Computed values

| crystal | system | theory | remark | relative energy with respect to AbA BcB stacking [meV per unit cell] | van der Waals gap (distance between facing atomic planes) [Å] |
|---|---|---|---|---|---|
| untwisted bilayer WSe2 with stacking sequence AbA-AbA | at +4% biaxial strain, sites lettered from the bottom, anions in capitals | rev-vdW-DF2 | not checked against measurements; sensitive to the choice of valence shells | 85.52 | 3.793 |